Simulation summary

formula & system & method & remark & ²⁹Si Fermi contact term [MHz] & anisotropic ²⁹Si hyperfine constant b (A∥ = a + 2b) [MHz] \\
\hline
silicon (Si) & Zn-vacancy pair ($\mathrm{Zn_{Si}}$–$\mathrm{V_{Si}}$), charge -1, spin 1/2, about Cs symmetry, nucleus: Si with 3 Si at 2.36 to 2.40 Å and 1 Zn at 2.72 Å, 4.13 Å from the atom with the most spin, mean of 2 alike & r²SCAN on HSE06 geometries & rough, as it's sensitive to the k-mesh; the isotropic part lacks core polarization & -60.3 & -4.85 \\